formula & system & functional & remark & ⁷¹Ga QCC (C_Q) [MHz] & EFG tensor asymmetry \\
\hline
amorphous InGaZnO4 & Ga atom (bonded to 4 O; 2.49 Å from the defect) at interstitial H (charge -1; as a hydroxyl; nearest metals Zn at 2.3 Å, Ga at 2.3 Å, Ga at 2.5 Å, Ga at 2.6 Å and Zn at 2.9 Å) & r²SCAN & such values missed their lab check; a learned potential made the glass; it may ionize in a larger cell; metals trap two of the electrons, and in HSE06 such forms are almost never as stable as charge +1; the sign means little, as η is near 1 & 19.8 & 0.90 \\